Sr3In2P4 (space group Pnnm) by DFT-HSE06 → formation enthalpy -0.9 eV atom⁻¹
Fe₅Ge (space group C2/m), (112̄) surface by DFT-r2SCAN → surface formation energy 2.1 J/m^2